Calculations on one H2O molecule in amorphous Ta3N5 (at one cell's lowest site, centred 2.25 Å from the nearest atom of the undisturbed glass, closest contact H to N 1.71 Å) with rev-vdW-DF2 on r2SCAN+rVV10 geometries (remark: not checked against measurements; a learned potential made the glass; for the intact gas, which may also react with the glass) yield a ΔE_sol (free gas → dissolved state, negative if exothermic) of -0.28 eV. Calculations on an extra Co atom in borosilicate glass with four B to 15 Si (charge 0, mean over cells' lowest sites) with r2SCAN+rVV10 on r2SCAN geometries (remark: not checked against measurements; the glass is a bond-switching model) yield a solution energy with bulk cobalt as the reference state of 3.50 eV and an E_sol (ref. free Co atom) of -1.39 eV. With r2SCAN meta-GGA, we obtain for Sb dissolved interstitially in amorphous silicon nitride SiN:H with 20% H (charge q = +2, EF − E_VBM = Eg/2, mean of the per-cell minimum-energy sites) (remark: not checked against measurements; the glass is a bond-switching model; the guest binds to a flaw of the glass in some cells) a solution energy with bulk antimony as the reference state of 4.02 eV and an E_sol (ref. free Sb atom) of 1.47 eV. Calculations on a nitrogen interstitial in AlTi in #123 (most stable position, N coordination: 2 Al + 4 Ti, N source: N₂(g)) with PBEsol on rescaled r2SCAN geometries (remark: not checked against measurements; run without spin, though r2SCAN would give the crystal moments) yield a heat of solution without zero-point correction of -2.51 eV and an impurity solution energy after r2SCAN zero-point correction of -2.49 eV. Calculations on Ni dissolved interstitially in amorphous silicon nitride SiN:H with 20% H (charge q = +3, EF − E_VBM = Eg/2, mean of the per-cell minimum-energy sites) with r2SCAN+rVV10 on r2SCAN geometries (remark: not checked against measurements; the glass is a bond-switching model; charge or spin leaves the guest in some cells; the guest binds to a flaw of the glass in some cells) yield a solution energy with bulk nickel as the reference state of 5.68 eV and an E_sol (ref. free Ni atom) of 0.83 eV. With PBEsol on r2SCAN geometries, we obtain for a copper interstitial in IrO₂ in #136 (remark: not checked against measurements; a structure wasn't relaxed in its final electronic state) an impurity formation energy of Cu with μ_Cu = E_bulk(Cu) of 3.11 eV. With r2SCAN+rVV10 on rescaled r2SCAN geometries, we obtain for hydrogen trapped by the nitrogen vacancy in Nb₂N in #162 (lowest-energy N site, H coordinated by 6 Nb, vacancy formation energy included, H referenced to H₂ gas and N to the pure element) (remark: not checked against measurements) a heat of solution without zero-point correction of 3.14 eV and an impurity solution energy after r2SCAN zero-point correction of 3.15 eV. Calculations on a ruthenium interstitial in MoN in #62 with optB86b-vdW on r2SCAN geometries (remark: not checked against measurements; the perfect host can distort, which makes this less sure) yield an impurity formation energy of Ru with μ_Ru = E_bulk(Ru) of 6.91 eV.